Task: estimate the r2SCAN+rVV10, from the Fermi surface result for Ti2CSb2 (R-3m).
Answer: mean plasma frequency 5.69 eV

Q: What does r2SCAN, from the Fermi surface give for CsPd3PbSe2 (cesium palladium lead selenide) (#166)?
A: The mean plasma frequency is 1.46 eV.

Q: What does r2SCAN+rVV10, from the Fermi surface give for KMo6S6 (potassium molybdenum sulfide) (#174)?
A: The mean plasma frequency is 1.86 eV.

Task: estimate the r2SCAN, from the Fermi surface result for SnSiP (#164).
Answer: mean plasma frequency 4.92 eV

Task: estimate the r2SCAN+rVV10, from the Fermi surface result for Li5Zn2Si2 (lithium zinc silicide) (#164).
Answer: mean plasma frequency 3.99 eV

Q: What does r2SCAN, from the Fermi surface give for BiPt2O4 (bismuth platinum oxide) (#88)?
A: The mean plasma frequency is 2.50 eV.

Task: estimate the r2SCAN, from the Fermi surface result for Nb2NCl2 (#166).
Answer: mean plasma frequency 3.42 eV

Q: What does r2SCAN, from the Fermi surface give for La3Pt4 intermetallic (#148)?
A: The mean plasma frequency is 2.38 eV.

Task: estimate the r2SCAN, from the Fermi surface result for Cs2Nb3Sn5I (R-3m).
Answer: mean plasma frequency 3.19 eV

Task: estimate the r2SCAN+rVV10, from the Fermi surface result for YZn3 (Pnma).
Answer: mean plasma frequency 3.80 eV

Q: What does r2SCAN, from the Fermi surface give for CoBeAl intermetallic (#129)?
A: The mean plasma frequency is 3.36 eV.

Q: What does r2SCAN, from the Fermi surface give for ScHf2Sb (scandium hafnium antimonide) (#82)?
A: The mean plasma frequency is 1.68 eV.

Q: What does r2SCAN+rVV10, from the Fermi surface give for TaMoTe2 (P-6)?
A: The mean plasma frequency is 2.03 eV.

Q: What does r2SCAN, from the Fermi surface give for Sc2Zr3Si3 (scandium zirconium silicide) (#193)?
A: The mean plasma frequency is 2.10 eV.

Q: What does r2SCAN+rVV10, from the Fermi surface give for HgInSb (mercury indium antimonide) (#194)?
A: The mean plasma frequency is 3.79 eV.

Task: estimate the r2SCAN, from the Fermi surface result for Pd2PbBi2 intermetallic (#139).
Answer: mean plasma frequency 5.85 eV

Task: estimate the r2SCAN, from the Fermi surface result for TaW2Al8 (C2/m).
Answer: mean plasma frequency 1.97 eV

Task: estimate the r2SCAN+rVV10, from the Fermi surface result for Li5Pt2 intermetallic (#65).
Answer: mean plasma frequency 5.65 eV

Task: estimate the r2SCAN, from the Fermi surface result for LiAu2Br4 (lithium gold bromide) (#111).
Answer: mean plasma frequency 2.03 eV

Task: estimate the r2SCAN, from the Fermi surface result for Ni3Cu intermetallic (#221).
Answer: mean plasma frequency 6.58 eV

Task: estimate the r2SCAN+rVV10, from the Fermi surface result for YCBr (#12).
Answer: mean plasma frequency 3.80 eV

Q: What does r2SCAN, from the Fermi surface give for LuMgIn intermetallic (#189)?
A: The mean plasma frequency is 2.30 eV.

Q: What does r2SCAN+rVV10, from the Fermi surface give for YRh2Si (yttrium rhodium silicide) (#166)?
A: The mean plasma frequency is 3.69 eV.

Q: What does r2SCAN, from the Fermi surface give for TiMoB4 (titanium molybdenum boride) (#191)?
A: The mean plasma frequency is 6.40 eV.

Task: estimate the r2SCAN, from the Fermi surface result for In5Sn3 (Cmcm).
Answer: mean plasma frequency 4.23 eV

Task: estimate the r2SCAN, from the Fermi surface result for D0a TaNi3.
Answer: mean plasma frequency 3.56 eV

Q: What does r2SCAN, from the Fermi surface give for Ca3Hg4Te (calcium mercury telluride) (#166)?
A: The mean plasma frequency is 3.19 eV.

Q: What does r2SCAN+rVV10, from the Fermi surface give for NdPt2Ge2 (neodymium platinum germanide) (#139)?
A: The mean plasma frequency is 5.25 eV.

Q: What does r2SCAN, from the Fermi surface give for HfAuSn (P63mc)?
A: The mean plasma frequency is 3.26 eV.

Task: estimate the r2SCAN, from the Fermi surface result for Zr3Ga intermetallic (#82).
Answer: mean plasma frequency 1.49 eV

Task: estimate the r2SCAN+rVV10, from the Fermi surface result for thorium diarsenide (#139).
Answer: mean plasma frequency 4.37 eV

Task: estimate the r2SCAN+rVV10, from the Fermi surface result for BaNb6S8 (barium niobium sulfide) (#147).
Answer: mean plasma frequency 2.60 eV